First-principles data

rev-vdW-DF2 predicts that SiI3N(C(CH3)(NCH3))(CH3)* on CoSi2(110) (Co/Si termination) (remark: a lower, chelated state may have been missed; some starts fell apart, so it may be short-lived) has a Si–I bond distance in the adsorbate of 2.49 Å.